First-principles data

RhPS (space group P213, no. 198) | DFT (r2SCAN) | cv at 298 K: 0.373 kJ/(kg K)
tricalcium dibismuthide (space group P-3m1, no. 164) | r²SCAN+rVV10 | cv at 298 K: 0.224 kJ/(kg K)
silver fluoborate (space group Pnma, no. 62) | DFT (r2SCAN) | cv at 298 K: 0.558 kJ/(kg K)
ordered CdSn0.5Si0.5As2 (space group I-4, no. 82) | r²SCAN+rVV10 | cv at 298 K: 0.277 kJ/(kg K)
moganite (silicon(IV) oxide) | DFT (r2SCAN) | cv at 298 K: 0.731 kJ/(kg K)
Sr3In2P4 (space group Pnnm, no. 58) | r²SCAN+rVV10 | cv at 298 K: 0.340 kJ/(kg K)
ordered CdTe0.5S0.5 (space group P-4m2, no. 115) | r²SCAN+rVV10 | cv at 298 K: 0.248 kJ/(kg K)
Rb2MnO3 (space group Cmcm, no. 63) | r²SCAN+U | cv at 298 K: 0.455 kJ/(kg K)
GaAlP2 (space group R3m) | DFT (r2SCAN) | cv at 298 K: 0.530 kJ/(kg K)
BaCa2Bi2 (space group P-3m1) | r²SCAN+rVV10 | cv at 298 K: 0.191 kJ/(kg K)
vanadyl selenite (space group P21/c, no. 14) | r²SCAN+U | cv at 298 K: 0.563 kJ/(kg K)
BiMnO(PO4) (space group P21/c) | r²SCAN+U | cv at 298 K: 0.384 kJ/(kg K)